First-principles data

Crystal	Symmetry	Method	Cell volume per atom [Å3/atom]
Sr₂CaSnSe₄	Cm	r²SCAN	29